Relaxed structures from a DFT study of these cases:
- an O vacancy with added 2 H near the interface of amorphous HfO2 on amorphous Al2O3
- an O vacancy near the interface of amorphous HfO2 on amorphous Al2O3

They can include metastable forms and reference structures, such as a clean host or a free molecule. Learned potentials proposed many of the starting structures, and made any amorphous part.

A periodic cell (Al52H2Hf40O157, charge +2), relaxed in r2SCAN:
251
Lattice="11 0 0 0 11 0 0 0 23.3476" pbc="T T T"
Al 3.325 7.177 0.05
O 0.772 4.521 0.146
Hf 0.081 6.563 0.25
Hf 1.227 9.507 0.323
Hf 4.712 2.281 0.443
O 9.688 3.1 0.509
O 2.461 0.169 0.555
O 3.776 5.466 0.554
O 7.124 7.271 0.611
Hf 8.192 1.855 0.8
Hf 4.529 10.004 1.021
O 10.07 8.233 1.147
Hf 8.088 8.947 1.073
O 1.77 7.634 1.202
O 4.435 7.833 1.372
O 8.613 10.992 1.462
O 7.515 5.001 1.579
O 0.989 1.928 1.669
Hf 5.424 5.807 1.795
O 6.341 9.825 1.805
O 4.446 1.125 2.023
O 5.096 3.746 1.951
O 10.221 5.643 2.017
Hf 0.069 3.75 2.112
O 0.897 9.925 2.329
O 7.117 1.784 2.644
Hf 2.339 0.702 2.749
O 3.471 9.919 2.762
O 1.702 4.391 2.943
Hf 2.975 7.974 3.14
Hf 10.728 8.38 3.112
O 8.489 9.066 3.156
Hf 8.498 5.309 3.322
Hf 7.421 10.899 3.344
O 4.015 6.267 3.393
O 6.64 6.51 3.448
O 9.563 3.501 3.522
Hf 5.301 2.589 3.652
O 1.229 7.202 3.68
O 3.489 1.783 4.136
O 9.495 7.02 4.149
O 7.083 4.003 4.295
O 1.254 0.855 4.432
O 8.975 0.565 4.508
Hf 2.602 5.076 4.498
O 4.491 4.17 4.581
Hf 7.515 7.984 4.713
O 6.35 9.77 4.684
Hf 8.38 2.522 5.003
O 10.822 9.175 4.964
O 3.246 8.326 5.143
O 6.46 1.591 5.187
Hf 5.785 5.576 5.374
Hf 10.774 0.119 5.481
O 1.861 3.51 5.533
O 7.844 6.065 5.596
O 1.389 6.056 5.945
O 5.807 7.583 5.859
Hf 10.567 7.23 6.045
Hf 4.714 9.323 6.024
Hf 2.643 1.652 6.066
O 10.101 5.12 6.1
O 4.188 0.28 6.202
O 10.345 2.095 6.178
O 8.599 8.68 6.211
O 3.926 5.655 6.606
O 1.456 0.046 6.838
O 4.285 2.793 6.898
O 8.179 3.163 6.868
Hf 0.65 4.165 7.011
O 6.378 4.926 7.176
Hf 5.644 1.35 7.28
O 0.914 8.26 7.294
Hf 8.435 5.141 7.376
Hf 2.612 7.044 7.377
O 9.944 10.67 7.434
Hf 7.97 9.859 7.63
O 7.714 0.852 7.659
O 5.928 10.084 7.705
O 9.601 6.968 7.815
O 3.675 8.792 7.817
O 1.671 2.487 7.866
Hf 9.46 1.804 8.04
Hf 4.728 4.408 8.218
O 10.054 3.849 8.406
O 1.345 5.529 8.377
Hf 0.75 10.014 8.376
O 4.156 0.942 8.904
O 5.966 2.772 8.893
O 3.453 6.46 9.198
O 0.044 0.836 9.403
O 8.548 9.24 9.402
Hf 4.343 9.923 9.431
O 8.349 5.601 9.489
O 3.372 3.718 9.627
Hf 2.166 1.76 9.702
O 5.7 5.545 9.671
O 2.204 10.538 9.725
Hf 9.595 7.357 9.815
O 8.917 2.141 9.98
O 0.347 8.493 9.954
O 5.854 8.507 10.092
Hf 2.131 5.183 10.208
Hf 9.505 4.019 10.444
O 1.05 3.512 10.488
O 5.892 10.962 10.543
Hf 5.412 1.939 10.661
Hf 4.759 6.967 10.772
Al 6.921 4.972 10.862
O 10.655 5.883 10.895
O 3.461 8.719 10.935
Hf 7.338 9.62 11.086
Hf 10.165 0.945 11.312
O 3.568 1.617 11.305
O 5.553 3.869 11.506
O 8.581 7.847 11.502
Hf 1.51 9.038 11.57
O 8.296 0.263 11.777
O 1.175 1.398 11.774
O 3.151 6.058 11.829
O 6.369 6.378 12.027
O 10.137 2.921 12.081
O 10.896 10.142 12.107
Al 0.905 3.181 12.245
H 5.9 3.563 12.36
O 6.406 1.887 12.648
Al 10.788 6.189 12.668
Al 2.701 1.228 12.812
O 1.067 7.457 12.787
Al 7.616 7.285 12.938
O 0.816 4.81 13.032
O 6.956 9.045 12.99
O 2.088 10.392 13.233
Al 8.038 1.314 13.305
H 6.284 5.282 13.296
O 2.249 2.906 13.426
O 9.1 6.063 13.4
Al 2.754 6.563 13.544
O 9.824 0.844 13.625
O 4.185 0.588 13.667
O 6.614 4.609 13.948
O 3.543 8.162 13.914
Al 0.272 10.719 13.878
Al 5.593 1.474 14.163
Al 8.389 4.545 14.168
O 8.566 2.816 14.27
Al 3.569 9.971 14.295
O 4.415 5.829 14.373
O 7.017 0.438 14.564
Al 1.548 4.1 14.69
O 6.823 7.262 14.71
Al 6.842 9.676 14.656
O 0.852 1.195 14.902
Al 10.193 2.144 14.903
Al 4.911 7.505 14.963
O 2.001 5.845 15.054
Al 5.311 4.556 15.183
O 5.174 9.435 15.238
O 10.763 9.655 15.187
O 10.796 3.866 15.267
O 5.215 2.752 15.384
O 8.196 9.177 15.675
O 3.051 10.772 15.801
O 8.427 5.213 15.855
O 2.376 3.191 16.013
Al 8.182 7.346 15.959
Al 2.176 1.326 16.066
O 9.969 7.094 16.165
O 9.617 1.232 16.302
Al 9.294 10.428 16.379
Al 10.256 5.211 16.456
Al 0.056 8.474 16.482
O 4.301 7.288 16.625
Al 2.309 6.277 16.8
O 5.828 4.875 16.891
Al 4.309 10.306 17.049
O 1.627 7.939 17.136
Al 5.51 2.37 17.177
O 0.743 5.523 17.34
O 5.319 0.694 17.363
O 7.245 2.856 17.367
Al 7.615 4.668 17.37
O 7.328 7.144 17.507
Al 8.514 1.667 17.58
O 10.358 9.709 17.623
O 8.018 10.989 17.634
O 2.51 1.537 17.762
Al 2.55 3.381 17.8
Al 5.576 7.595 17.805
O 9.605 4.395 17.95
O 3.197 5.168 17.896
O 5.506 9.312 18.005
O 2.944 10.068 18.235
O 4.416 3.152 18.426
Al 4.894 4.963 18.483
Al 2.098 8.651 18.701
Al 6.837 10.266 18.688
O 1.173 3.543 18.946
Al 0.177 5.05 19.029
O 9.144 2.068 19.143
O 7.619 5.13 19.096
O 5.299 6.575 19.183
Al 10.692 10.383 19.236
Al 2.684 0.508 19.284
Al 8.001 6.986 19.291
O 9.723 6.9 19.509
O 7.632 8.871 19.496
O 0.853 0.643 19.557
Al 8.835 3.852 19.605
O 0.668 8.992 19.681
O 1.123 6.265 19.971
O 3.062 7.928 19.957
O 6.703 0.444 20.095
Al 0.993 2.315 20.205
O 2.747 2.001 20.307
O 5.36 4.437 20.291
Al 3.978 3.212 20.424
O 9.449 10.786 20.39
Al 8.271 1.286 20.536
O 10.289 4.242 20.547
Al 0.001 7.563 20.468
O 3.786 10.656 20.559
Al 2.695 6.325 20.799
O 7.852 3.056 20.879
Al 5.723 6.102 21
O 7.268 6.993 21.017
O 2.991 4.547 21.14
Al 7.262 8.74 21.213
Al 3.994 8.897 21.154
Al 5.297 0.31 21.274
O 5.076 2.248 21.45
O 5.677 9.389 21.539
Al 6.396 3.501 21.659
O 4.334 6.983 21.736
O 0.492 2.427 21.918
Al 9.572 10.644 22.136
O 0.101 8.106 22.177
O 8.504 1.026 22.313
Al 10.401 3.889 22.345
O 6.393 5.113 22.438
O 8.415 9.32 22.433
O 1.959 6.367 22.453
O 9.474 5.567 22.717
O 3.147 8.981 22.802
Al 2.529 4.575 22.919
O 0.121 10.972 22.872
O 5.195 0.385 23.056
O 2.845 2.808 23.246
Al 1.369 1.554 23.277
O 6.639 2.734 23.312
Al 7.806 5.755 23.311

A periodic cell (Al52H2Hf40O157, charge +1, net moment 1 μB), relaxed in r2SCAN:
251
Lattice="11 0 0 0 11 0 0 0 23.3476" pbc="T T T"
Al 7.797 5.725 -0.002
Al 3.318 7.157 0.025
O 0.761 4.507 0.149
Hf 0.064 6.547 0.247
Hf 1.201 9.487 0.333
Hf 4.701 2.284 0.441
O 2.429 0.157 0.543
O 9.675 3.081 0.509
O 3.769 5.447 0.533
O 7.121 7.242 0.645
Hf 8.177 1.839 0.806
Hf 4.516 9.986 0.984
O 10.062 8.226 1.148
Hf 8.072 8.931 1.068
O 1.754 7.599 1.181
O 4.425 7.823 1.338
O 8.597 10.976 1.47
O 7.49 4.968 1.602
O 0.979 1.926 1.668
Hf 5.379 5.812 1.837
O 6.323 9.812 1.789
O 4.421 1.131 2.013
O 5.076 3.744 1.952
O 10.196 5.639 2.022
Hf 0.061 3.754 2.135
O 0.892 9.858 2.351
O 7.076 1.763 2.639
Hf 2.334 0.704 2.741
O 3.453 9.923 2.696
O 1.663 4.401 2.993
Hf 2.908 7.991 3.095
Hf 10.674 8.329 3.139
O 8.451 9.026 3.159
Hf 8.454 5.273 3.344
O 3.93 6.281 3.338
Hf 7.383 10.876 3.346
O 9.542 3.479 3.536
O 6.602 6.462 3.497
Hf 5.274 2.609 3.657
O 1.186 7.164 3.7
O 3.443 1.832 4.106
O 9.443 6.976 4.188
O 7.075 3.978 4.341
O 1.231 0.837 4.425
O 8.938 0.539 4.497
Hf 2.591 5.123 4.544
O 4.5 4.227 4.566
Hf 7.48 7.95 4.736
O 6.338 9.742 4.704
Hf 8.372 2.499 5.039
O 3.211 8.424 5.034
O 10.783 9.142 4.986
O 6.43 1.579 5.19
Hf 10.741 0.1 5.478
O 1.848 3.512 5.529
Hf 5.77 5.556 5.522
O 7.79 6.04 5.698
O 5.748 7.561 5.857
Hf 2.591 1.609 6.048
O 1.403 6.079 6.042
Hf 4.646 9.293 6.022
O 4.157 0.255 6.053
O 10.102 5.126 6.141
Hf 10.561 7.206 6.095
O 10.267 2.064 6.169
O 8.557 8.645 6.234
O 3.868 5.639 6.606
O 1.391 0.022 6.824
O 4.264 2.79 6.811
O 8.138 3.195 6.893
Hf 0.671 4.173 7.021
Hf 5.614 1.283 7.214
O 0.936 8.21 7.349
O 6.317 5.021 7.433
O 9.88 10.652 7.422
Hf 8.43 5.125 7.473
O 7.685 0.871 7.597
Hf 2.617 6.975 7.612
Hf 7.905 9.873 7.604
O 5.859 10.155 7.663
O 1.608 2.466 7.816
O 9.572 6.957 7.852
O 3.713 8.712 7.876
Hf 9.422 1.815 8.073
Hf 4.657 4.19 8.223
O 10.106 3.818 8.412
O 1.498 5.422 8.434
Hf 0.634 9.959 8.366
O 3.849 0.867 8.592
O 5.865 2.642 8.869
O 4.069 5.98 9.227
O 10.99 0.862 9.375
O 8.397 9.273 9.38
Hf 4.312 10.072 9.426
O 8.394 5.464 9.543
Hf 2.196 1.714 9.609
O 3.249 3.556 9.619
O 2.114 10.399 9.729
Hf 9.416 7.347 9.86
O 0.009 8.681 9.926
O 8.84 2.23 9.996
O 5.782 8.531 9.961
O 2.284 7.328 10.136
Hf 2.247 5.23 10.284
O 5.89 0.078 10.37
O 0.871 3.759 10.524
Hf 9.621 4.063 10.467
Hf 4.477 7.3 10.772
Hf 5.55 2.181 10.855
O 10.514 6.023 10.994
Hf 7.222 9.687 11.056
O 3.703 1.488 11.194
O 3.656 9.107 11.239
Hf 10.193 0.881 11.3
O 5.319 4.069 11.315
O 8.277 7.832 11.432
Hf 1.53 8.97 11.355
O 1.284 1.453 11.624
O 8.303 0.26 11.763
O 10.188 2.773 12.089
H 8.401 4.38 12.064
O 3.361 5.874 12.094
O 5.889 6.673 12.149
O 10.973 10.138 12.099
Al 0.905 3.19 12.216
Al 2.772 1.163 12.692
O 6.499 1.963 12.665
Al 5.183 5.119 12.705
Al 10.708 6.242 12.741
O 1.071 7.45 12.815
Al 7.406 7.319 12.915
O 6.861 9.129 12.985
O 0.74 4.811 13.077
O 2.132 10.416 13.206
Al 8.105 1.3 13.324
H 3.952 3.543 13.287
O 2.302 2.91 13.353
O 9.011 6.26 13.472
O 4.247 0.618 13.635
Al 2.57 6.662 13.564
O 9.842 0.763 13.662
O 6.527 4.543 13.858
Al 8.286 4.527 13.913
Al 0.336 10.678 13.866
O 3.516 8.133 13.979
Al 5.643 1.514 14.159
O 8.624 2.812 14.258
Al 3.596 9.988 14.253
O 4.499 5.721 14.395
O 7.034 0.448 14.567
Al 1.558 4.096 14.695
O 6.753 7.29 14.711
Al 6.838 9.682 14.666
O 0.896 1.21 14.855
Al 10.221 2.127 14.891
Al 4.901 7.478 14.96
O 2.037 5.832 15.067
O 10.832 9.632 15.198
O 10.861 3.812 15.307
Al 5.452 4.467 15.255
O 5.163 9.444 15.257
O 5.278 2.67 15.494
O 8.227 9.148 15.628
O 8.416 5.181 15.772
O 3.109 10.807 15.774
Al 8.21 7.268 15.864
Al 2.213 1.337 16.025
O 2.439 3.19 15.982
O 9.999 7.054 16.145
O 9.678 1.208 16.308
Al 10.259 5.176 16.406
Al 9.315 10.401 16.357
Al 0.066 8.437 16.485
O 4.29 7.208 16.607
Al 2.345 6.255 16.818
O 5.876 4.867 16.933
Al 4.321 10.264 17.025
O 1.638 7.908 17.145
Al 5.567 2.285 17.264
O 0.758 5.489 17.317
O 7.284 2.833 17.413
Al 7.674 4.672 17.355
O 5.388 0.6 17.529
O 7.363 7.109 17.455
Al 8.574 1.654 17.579
O 10.355 9.668 17.621
O 8.035 10.986 17.606
O 2.538 1.529 17.732
Al 2.567 3.364 17.784
Al 5.603 7.531 17.759
O 9.598 4.389 17.921
O 3.218 5.132 17.921
O 5.488 9.236 17.957
O 2.939 10.054 18.202
O 4.446 3.115 18.442
Al 4.927 4.928 18.5
Al 6.759 10.313 18.607
Al 2.102 8.641 18.696
O 1.172 3.514 18.921
Al 0.189 5.027 18.999
O 7.636 5.129 19.097
O 9.186 2.052 19.155
O 5.32 6.556 19.166
Al 10.686 10.359 19.227
Al 2.686 0.495 19.255
Al 7.996 7.007 19.259
O 7.583 8.899 19.441
O 0.853 0.625 19.523
O 9.714 6.932 19.495
Al 8.832 3.843 19.602
O 0.682 8.986 19.689
O 1.119 6.252 19.947
O 3.067 7.909 19.942
O 6.703 0.434 20.094
Al 0.982 2.291 20.187
O 2.74 1.983 20.291
O 5.355 4.43 20.297
Al 3.971 3.195 20.419
O 9.453 10.765 20.393
Al 8.273 1.266 20.528
O 10.291 4.24 20.536
Al 0 7.551 20.459
O 3.787 10.641 20.531
Al 2.692 6.304 20.779
O 7.844 3.034 20.86
Al 5.742 6.105 20.987
O 7.264 7.023 20.987
O 2.976 4.526 21.126
Al 3.987 8.884 21.142
Al 7.249 8.77 21.162
Al 5.291 0.305 21.264
O 5.071 2.241 21.441
O 5.662 9.386 21.553
Al 6.396 3.493 21.651
O 4.332 6.966 21.72
O 0.478 2.409 21.904
Al 9.553 10.627 22.139
O 0.083 8.085 22.173
O 8.492 1.015 22.312
Al 10.389 3.873 22.343
O 6.422 5.109 22.41
O 1.948 6.348 22.43
O 8.388 9.31 22.425
O 9.457 5.542 22.722
O 3.121 8.965 22.782
Al 2.515 4.561 22.906
O 0.094 10.954 22.887
O 5.176 0.391 23.045
O 2.83 2.795 23.235
Al 1.35 1.544 23.276
O 6.632 2.731 23.307

A periodic cell (Al52H2Hf40O157, charge +2), relaxed in r2SCAN:
251
Lattice="11 0 0 0 11 0 0 0 23.3476" pbc="T T T"
Al 7.794 5.743 -0.001
Al 3.314 7.172 0.031
O 0.759 4.52 0.149
Hf 0.06 6.561 0.242
Hf 1.194 9.501 0.336
Hf 4.694 2.295 0.445
O 2.425 0.169 0.547
O 9.674 3.092 0.512
O 3.769 5.459 0.534
O 7.119 7.256 0.654
Hf 8.171 1.855 0.814
Hf 4.517 10.002 0.992
O 10.059 8.238 1.146
Hf 8.074 8.947 1.073
O 1.744 7.612 1.195
O 4.421 7.834 1.346
O 8.589 10.99 1.475
O 7.487 4.975 1.599
O 0.979 1.937 1.669
Hf 5.377 5.823 1.836
O 6.32 9.822 1.806
O 4.424 1.133 2.011
O 5.07 3.754 1.966
O 10.198 5.652 2.023
Hf 0.065 3.762 2.126
O 0.886 9.867 2.357
Hf 2.338 0.711 2.733
O 7.08 1.775 2.655
O 3.449 9.929 2.703
O 1.667 4.406 2.995
Hf 2.914 7.996 3.104
Hf 10.689 8.32 3.131
O 8.459 9.032 3.164
Hf 8.457 5.273 3.332
O 3.938 6.285 3.344
Hf 7.38 10.88 3.356
O 9.544 3.479 3.523
O 6.612 6.464 3.51
Hf 5.282 2.621 3.665
O 1.198 7.154 3.721
O 3.454 1.833 4.101
O 9.447 6.971 4.183
O 7.08 3.98 4.349
O 1.249 0.831 4.428
O 8.953 0.545 4.491
Hf 2.587 5.13 4.538
O 4.499 4.238 4.584
Hf 7.498 7.952 4.74
O 6.372 9.74 4.742
Hf 8.388 2.5 5.024
O 10.784 9.133 4.979
O 3.221 8.407 5.051
O 6.452 1.567 5.194
Hf 10.748 0.09 5.457
O 1.88 3.501 5.526
Hf 5.781 5.563 5.517
O 7.806 6.04 5.717
O 5.775 7.561 5.874
O 4.193 0.232 6.024
Hf 2.615 1.578 6.028
O 10.104 5.083 6.122
O 1.393 6.052 6.066
Hf 10.542 7.17 6.073
Hf 4.654 9.266 6.051
O 10.296 2.058 6.17
O 8.588 8.607 6.256
O 3.897 5.666 6.662
O 4.292 2.747 6.782
O 1.401 10.99 6.82
O 8.159 3.158 6.899
Hf 0.69 4.142 7.004
Hf 5.629 1.251 7.205
O 0.926 8.187 7.33
O 6.33 4.952 7.402
O 9.872 10.653 7.408
Hf 8.441 5.093 7.462
O 7.681 0.853 7.637
Hf 2.579 6.992 7.632
Hf 7.906 9.85 7.601
O 5.866 10.137 7.684
O 1.639 2.44 7.796
O 9.61 6.897 7.862
O 3.732 8.689 7.911
Hf 9.427 1.799 8.058
Hf 4.651 4.167 8.163
Hf 0.613 9.935 8.331
O 10.133 3.804 8.421
O 1.673 5.285 8.425
O 3.852 0.832 8.527
O 5.874 2.675 8.954
O 0.017 0.84 9.359
O 4.283 5.795 9.425
O 8.406 9.218 9.367
O 8.391 5.431 9.543
Hf 4.305 10.096 9.47
Hf 2.172 1.643 9.56
O 3.37 3.404 9.674
O 2.089 10.352 9.692
Hf 9.412 7.297 9.861
O 0.024 8.607 9.903
O 8.908 2.187 10.012
O 2.365 7.242 9.986
O 5.788 8.562 9.996
Hf 2.391 5.138 10.287
O 5.931 0.102 10.38
O 0.961 3.729 10.542
Hf 9.642 4.041 10.466
Hf 4.507 7.295 10.773
Hf 5.42 2.111 10.858
O 10.511 5.963 11.012
O 3.676 1.138 11.068
Hf 7.253 9.674 11.055
O 3.603 9.068 11.236
Hf 10.206 0.888 11.284
Hf 1.499 8.925 11.309
O 8.3 7.818 11.451
O 1.281 1.4 11.637
O 8.345 0.217 11.764
O 4.706 3.675 11.998
H 8.359 4.334 12.024
O 10.239 2.786 12.105
O 3.361 5.961 12.125
O 5.94 6.562 12.098
O 10.995 10.117 12.074
Al 0.974 3.135 12.22
Al 2.798 0.996 12.609
O 6.54 1.938 12.593
H 3.419 3.29 12.694
Al 10.731 6.175 12.745
Al 5.145 5.149 12.807
O 1.059 7.417 12.782
Al 7.413 7.289 12.911
O 6.83 9.094 12.972
O 2.584 2.85 13.117
O 0.824 4.737 13.142
O 2.138 10.368 13.228
Al 8.117 1.288 13.293
O 9.042 6.199 13.469
O 4.296 0.572 13.572
Al 2.559 6.724 13.57
O 9.848 0.759 13.656
Al 0.343 10.684 13.839
Al 8.289 4.524 13.936
O 6.535 4.558 13.884
O 3.547 8.141 13.995
Al 5.659 1.531 14.101
O 8.618 2.808 14.239
Al 3.625 9.984 14.267
O 4.474 5.684 14.443
O 7.036 0.458 14.536
Al 6.833 9.696 14.644
O 0.939 1.327 14.731
O 6.745 7.275 14.706
Al 1.438 4.284 14.849
Al 10.213 2.15 14.866
Al 4.904 7.483 14.998
O 2 5.968 15.098
O 10.853 9.679 15.208
O 10.777 3.874 15.345
Al 5.483 4.471 15.295
O 5.174 9.448 15.279
O 5.26 2.678 15.453
O 8.221 9.168 15.608
O 3.129 10.868 15.748
O 8.389 5.217 15.802
O 2.414 3.267 15.929
Al 8.182 7.302 15.891
Al 2.222 1.398 15.966
O 9.973 7.101 16.164
O 9.706 1.235 16.301
Al 9.307 10.43 16.349
Al 10.205 5.244 16.451
Al 0.057 8.477 16.501
O 4.272 7.234 16.635
Al 2.354 6.331 16.86
O 5.871 4.884 16.958
Al 4.317 10.309 17.029
Al 5.563 2.311 17.246
O 1.623 7.96 17.176
O 0.753 5.522 17.302
O 7.284 2.856 17.378
Al 7.662 4.688 17.381
O 5.387 0.633 17.523
O 7.333 7.151 17.472
O 8.026 0.019 17.584
Al 8.582 1.684 17.567
O 10.333 9.7 17.625
O 2.523 1.581 17.678
Al 2.56 3.405 17.773
Al 5.58 7.573 17.798
O 9.59 4.431 17.949
O 3.209 5.162 17.922
O 5.468 9.278 17.98
O 2.922 10.105 18.183
O 4.439 3.142 18.421
Al 4.916 4.95 18.516
Al 6.76 10.348 18.61
Al 2.091 8.7 18.718
O 1.163 3.548 18.903
Al 0.187 5.059 19.005
O 7.625 5.157 19.113
Al 2.673 0.545 19.23
O 9.165 2.088 19.151
O 5.297 6.577 19.183
Al 10.673 10.401 19.227
Al 7.991 7.039 19.271
O 7.584 8.933 19.445
O 0.841 0.672 19.492
O 9.712 6.954 19.493
Al 8.83 3.876 19.623
O 0.667 9.031 19.701
O 1.119 6.289 19.94
O 3.059 7.948 19.945
O 6.696 0.468 20.091
Al 0.966 2.333 20.179
O 2.729 2.023 20.259
O 5.348 4.446 20.298
Al 3.963 3.222 20.427
O 9.447 10.805 20.397
Al 8.265 1.296 20.534
O 10.303 4.257 20.541
Al 10.995 7.584 20.46
O 3.769 10.676 20.524
Al 2.689 6.336 20.785
O 7.849 3.065 20.88
Al 5.734 6.127 20.997
O 7.253 7.053 20.989
O 2.967 4.552 21.123
Al 3.974 8.92 21.148
Al 7.24 8.8 21.166
Al 5.279 0.331 21.259
O 5.062 2.263 21.445
O 5.65 9.416 21.544
Al 6.39 3.511 21.662
O 4.321 6.988 21.723
O 0.475 2.422 21.901
Al 9.546 10.652 22.144
O 0.081 8.104 22.175
O 8.479 1.036 22.319
Al 10.386 3.885 22.349
O 6.415 5.131 22.414
O 1.942 6.366 22.436
O 8.384 9.332 22.427
O 9.453 5.554 22.722
O 3.115 8.981 22.79
Al 2.511 4.577 22.906
O 0.09 10.971 22.889
O 5.168 0.406 23.044
O 2.826 2.808 23.229
Al 1.343 1.554 23.273
O 6.623 2.748 23.317
